Simulation summary

AuAgRb₂I₆ (C2/m) | hybrid DFT (HSE06) | theoretical band-gap energy: 1.1 eV
Ruddlesden–Popper Zr₂Ba₃O₇ | hybrid DFT (HSE06) | theoretical band-gap energy: 4.7 eV
ScHoO₂Cl₂ (Pmma) | r2SCAN+rVV10 (remark: 4f levels left out) | theoretical band-gap energy: 4.8 eV
GaMg₂LiSe₄ (I4̄) | hybrid DFT (HSE06) | theoretical band-gap energy: 3.1 eV
AgKCl₂ (P6₃mc) | hybrid DFT (HSE06) | theoretical band-gap energy: 4.2 eV
pyrochlore TaTlO₃ | hybrid DFT (HSE06) | theoretical band-gap energy: 1.0 eV
YRbF₄ (P2₁/c) | DFT (r2SCAN) | theoretical band-gap energy: 7.8 eV
Fe₂TlS₂ (Cmcm) | DFT (r2SCAN) | theoretical band-gap energy: 0.3 eV
Be₂CaN₂ (P3̄m1) | DFT (PBE) | theoretical band-gap energy: 1.9 eV
Na2Cd4S5 (I-4) | r2SCANh | theoretical band-gap energy: 2.4 eV
SrCd2Sb2 (P-3m1) | r2SCAN+rVV10 | theoretical band-gap energy: 0.4 eV
MgCaLi₂F₆ (R3) | r2SCAN0 | theoretical band-gap energy: 11.2 eV
TlCu2GaSe4 (I-42m) | DFT (r2SCAN) | theoretical band-gap energy: 0.0 eV
CsNbS3 (Cmc21) | r2SCAN+rVV10 | theoretical band-gap energy: 0.7 eV
PdB2S4 (C2/m) | r2SCAN+rVV10 | theoretical band-gap energy: 1.4 eV
K3BF6 (Fm-3m) | hybrid DFT (HSE06) | theoretical band-gap energy: 9.0 eV